First-principles data

## TiN(100) (clean surface), reaction CHO2* → H* + CO2 at a full inhibitor layer of HCOOH (bound by HCOOH → CHO2* + ½ H2; 5.6 per nm²), 1.78 nm² of surface per supercell
RPBE//r2SCAN+rVV10 results
remark: r2SCAN+rVV10 missed its lab check on layers' densities and losses
ΔE_rxn to the adsorbed products: 1.82 eV
reaction energy to the separated products: 1.85 eV
reaction energy for desorption of the gaseous product: 0.03 eV

## reaction Rh(Me-amd)(CO)2* + O* → Rh(CH3NC(CH3)NCH2)(CO)2* + OH* on Rh(111), Me-amd: N,N'-dimethylacetamidinate
RPBE//rev-vdW-DF2 results
remark: this method puts whole depositions too far uphill; a bond is so stretched that an adsorbate may be little more than its pieces; a ligand is bound by another atom than usual
reaction energy with each species adsorbed separately: 0.41 eV

## Cu(111) (clean surface), reaction Hacac → C5H7O2* + H* (by C-H scission; Hacac = acetylacetone (enol)), 0.88 nm² of surface per supercell
r2SCAN+rVV10 results
remark: not checked against measurements
reaction energy before product desorption, relative to the separated reactants: -0.78 eV

## α-Al2O3(0001), hydroxylated, 15.3 bridging OH groups/nm², reaction O-H* + O-SiHCl2* → (O)2SiHCl* + HCl (later ligand exchange; following O-H* + SiHCl3 → O-SiHCl2* + HCl; the grafted Si is bonded to one O of the surface), slab model with a 1.37 nm² lateral cell
RPBE//r2SCAN+rVV10 results
remark: not checked against measurements
reaction energy to the separated products: 0.14 eV
surface reaction energy excluding product desorption: 0.26 eV
energy cost of desorbing the gaseous product from the surface: -0.11 eV

## the reaction COOH* → CO2* + H* on Si-terminated NbSi2(10-12)
RPBE//rev-vdW-DF2 results
remark: not checked against measurements; the surface itself rearranges
reaction energy with each species adsorbed separately: -0.16 eV

## reaction MoH2(EtCp)2* → MoH2(cyclo[C(CH2CH2)CHCHCHCH])(EtCp)* + H* on Mo(110)
RPBE//rev-vdW-DF2 results
remark: this method puts whole depositions too far uphill
reaction energy with each species adsorbed separately: -0.15 eV

## surface reaction Al(CH3CH(CH2)CH3)(acac)(ads) → Al(CH3CH(CH2)CH3)(ads) + acac(ads) on CoAl(110) with Al/Co termination, acac: acetylacetonate
rev-vdW-DF2 results
remark: this method puts whole depositions too far uphill; the program warned about an electronic state
reaction energy with each species adsorbed separately: 0.56 eV

## dimerized Si0.5Ge0.5(100)-(2×1) with all dimer atoms singly capped by chlorine, etch step (*Ge)2(*SiCl)GeCl + H(g) → (*Ge)(*SiCl)GeHCl + *Ge• (H• breaking the Ge-Ge back bond), at a site with one Ge that starts bonded to Cl at 2.16, Ge at 2.44, Ge at 2.45 and Si at 2.47 Å, whose 2.45 Å bond breaks, 1.22 nm² cell
RPBE//r2SCAN+rVV10 results
remark: not checked against measurements; one random arrangement of the alloy
reaction energy from separated reactants to product: -0.75 eV
energy of reaction from isolated reactants to product at the most favorable site sampled: -0.81 eV

## Si36N22C28H54 model of a-SiCN:H at 39 at% H, reaction Si-N + NH3 → Si-NH2 + H-N of one molecule with one Si-N bond, one representative bond, length 1.77 Å, reacting Si center with 1 N and 3 C neighbors, departing N with 3 Si at 113° and 119° relative to the bond
r2SCAN+rVV10 results
remark: this method missed its lab check on reaction energies; the glass is a bond-switching model
energy change on reaction, starting from the free gas and the gas-free glass (negative when favoured): 1.17 eV

## W(110) (clean surface), reaction HfI4 → HfI3* + I* at a full inhibitor layer of bis(dimethylamino)dimethylsilane (bound by SiMe2(NMe2)2 → SiC4H12N* + C2H6N*; 1.3 per nm²), 1.48 nm² of surface per supercell
rev-vdW-DF2//r2SCAN+rVV10 results
remark: not checked against measurements; the inhibitors move aside, over an unknown barrier
reaction energy before product desorption, relative to the separated reactants: -0.99 eV

## Ru(0001), with a quarter layer of O in hcp hollows (2×2), etch step *Ru + *OH + HCl(g) → *Ru-Cl + H2O(g) (HCl turning OH into H2O; once the site has reacted with 1 HCl), periodic surface cell, 1.01 nm² in area
r2SCAN+rVV10 results
remark: not checked against measurements
reaction energy ΔE = E(separated products) − E(separated reactants): -1.36 eV
energy of reaction at the most favorable site found, from isolated reactants to desorbed products: -1.55 eV
ΔE from separated reactants to adsorbed products, prior to desorption: -1.78 eV

## a-TiO2 (4.1 OH/nm²), reaction O-H* + MoOF4 → O-MoOF3* + HF, 1.46 nm² of surface per supercell
optB88-vdW//r2SCAN+rVV10 results
remark: not checked against measurements; one patch of a glass that a learned potential made
reaction energy before product desorption, relative to the separated reactants: -0.85 eV
net reaction energy with reactants and products at infinite separation: -0.38 eV
ΔEr for non-interacting reactants going to non-interacting products, with the surface annealed: -0.43 eV
reaction energy for desorption of the gaseous product: 0.47 eV

## a-HfO2 (6.7 OH/nm²), reaction O-H* + Hf(MeCp)2Me(OMe) → O-Hf(MeCp)2Me* + MeOH (Hf(MeCp)2Me(OMe) = methoxo(methyl)bis(methylcyclopentadienyl)hafnium) at a full inhibitor layer of butylphosphonic acid (bound by BuPO3H2 + OH* → PC4H10O3* + H2O; 3.3 per nm²), less one molecule per cell,, 1.19 nm² of surface per supercell
HSE06-D3(BJ)//r2SCAN+rVV10 results
remark: not checked against measurements; a product has no bond to the surface, and might desorb; one patch of a glass that a learned potential made
reaction energy before product desorption, relative to the separated reactants: -0.51 eV
net reaction energy with reactants and products at infinite separation: -0.07 eV

## AlHI(a) → AlI(a) + H(a) on IrAl(110)-Al/Ir
optB88-vdW//rev-vdW-DF2 results
remark: this method puts whole depositions too far uphill; a bond is so stretched that an adsorbate may be little more than its pieces
reaction energy with each species adsorbed separately: -0.15 eV

## reaction O2* → 2 O* on Ni/Si-terminated NiSi(010) (axes b < a < c)
r2SCAN+rVV10//rev-vdW-DF2 results
remark: not checked against measurements
reaction energy with each species adsorbed separately: -4.23 eV

## dissociation of adsorbed SiF4 into adsorbed SiF3 and an adsorbed F atom on Si-terminated PtSi(011) (axes b < a < c)
r2SCAN+rVV10//rev-vdW-DF2 results
remark: not checked against measurements
reaction energy with each species adsorbed separately: -1.30 eV

## hydroxylated m-ZrO2(-111) with 4.5 bridging OH/nm², reaction [C4H8O]H* + Ru(EtCp)2 → [C4H8O]Ru(EtCp)* + EtCpH (Ru(EtCp)2 = bis(ethylcyclopentadienyl)ruthenium) at a full inhibitor layer of butanal (bound by butanal + H* → C4H9O*; 3.0 per nm²), less one molecule per cell,, 1.33 nm² of surface per supercell
HSE06-D3(BJ)//r2SCAN+rVV10 results
remark: not checked against measurements; the separated products may be too high
net reaction energy with reactants and products at infinite separation: 1.88 eV

## dissociation of MoO2Cl* into MoOCl* and O* on Si-terminated hexagonal MoSi2(10-11)
r2SCAN+rVV10//rev-vdW-DF2 results
remark: this method puts whole depositions too far uphill
reaction energy with each species adsorbed separately: 0.01 eV

## silicon (100)-(2×1) with a single fluorine on each dimer atom, etch step (*Ge)2(*GeF)SiF + F(g) → (*Ge)2SiF2 + *GeF• (F• breaking the Si-Ge dimer bond, from the Si side; Ge in place of three of the site's Si neighbours), periodic surface cell, 1.18 nm² in area
RPBE//r2SCAN+rVV10 results
remark: not checked against measurements
reaction energy from the separated reactants to the product: -3.85 eV

## Cl-covered Ge(111), reaction Ge2H6(g) + Cl* → GeH3* + GeH3Cl(g) (exchange with a surface group; the two bonds swap partners) at a surface Ge atom, slab model with a 1.25 nm² lateral cell
r2SCAN+rVV10 results
remark: not checked against measurements
net reaction energy including product desorption, from separated reactants to separated products: -0.37 eV

## CH3F(ads) → CH3(ads) + F(ads) on Al-terminated Al3Ti(110)
r2SCAN+rVV10//rev-vdW-DF2 results
remark: not checked against measurements
reaction energy with each species adsorbed separately: -1.91 eV

## a-SiO2 (4.1 OH/nm²), reaction Mo(cht)(CO)3 → Mo(cht)(CO)2* + CO (Mo(cht)(CO)3 = tricarbonyl(cycloheptatriene)molybdenum) at a full inhibitor layer of (dimethylamino)trimethylsilane (bound by SiMe3(NMe2) + H* → SiC3H9* + C2H7N; 2.8 per nm²), 1.45 nm² of surface per supercell
HSE06-D3(BJ)//r2SCAN+rVV10 results
remark: not checked against measurements; one patch of a glass that a learned potential made; the slab has a lower form
net reaction energy with reactants and products at infinite separation: 1.66 eV

## surface reaction SiH2CH2CHCH2_ads → CH2CHCH2_ads + SiH2_ads at the Co/Si-terminated (100) surface of CoSi
r2SCAN+rVV10//rev-vdW-DF2 results
remark: not checked against measurements; the slab's lower magnetic state isn't used
reaction energy with each species adsorbed separately: 0.27 eV

## reaction Ti(cyclo[CCHCHCHCH])(Cp)* → Ti(Cp)* + cyclo[CCHCHCHCH]* on Si-terminated C49-TiSi2(021) (axes a < c < b)
optB88-vdW//rev-vdW-DF2 results
remark: this method puts whole depositions too far uphill
reaction energy with each species adsorbed separately: 0.37 eV

## the reaction CH2CC(O)CCHCHC* + O* → CHCC(O)CCHCHC* + OH* on Ir(111)
optB88-vdW//rev-vdW-DF2 results
remark: not checked against measurements
reaction energy with each species adsorbed separately: 0.14 eV

## SiClF(ads) → SiF(ads) + Cl(ads) on Si-terminated RhSi(011) (MnP type, axes b < a < c)
rev-vdW-DF2 results
remark: not checked against measurements
reaction energy with each species adsorbed separately: 0.03 eV

## CH2NH2* decomposition to CH2* + NH2* on an Ni-terminated δ-Ni2Si(100) slab with axes labelled so that b < a < c
RPBE//rev-vdW-DF2 results
remark: not checked against measurements
reaction energy with each species adsorbed separately: -0.17 eV

## *CH3NCH → *CH2NCH + *H on theta-CuAl2(001) (Al-terminated)
rev-vdW-DF2 results
remark: not checked against measurements
reaction energy with each species adsorbed separately: 0.41 eV

## formation of surface-bound cyclopentadiene and H* from cyclo[CH2CH2CHCHCH]* on CoSi2(110) terminated by both cobalt and silicon
optB88-vdW//rev-vdW-DF2 results
remark: not checked against measurements
reaction energy with each species adsorbed separately: 0.02 eV

## formation of Mo(NH2)F* and HF* from Mo(NH2)(HF)F* on the Mo/N-terminated (001) facet of β-phase Mo2N
rev-vdW-DF2 results
remark: this method puts whole depositions too far uphill
reaction energy with each species adsorbed separately: -0.01 eV

## formation of TaNBr2* and HBr* from TaNBr3* and H* on the nitrogen-terminated (10-11) facet of ε-TaN
rev-vdW-DF2 results
remark: this method puts whole depositions too far uphill
reaction energy with each species adsorbed separately: 2.08 eV

## the reaction N(CH3)3* → CH3N(CH2)CH3* + H* on Al-terminated γ-TiAl(110)
optB88-vdW//rev-vdW-DF2 results
remark: not checked against measurements
reaction energy with each species adsorbed separately: 0.02 eV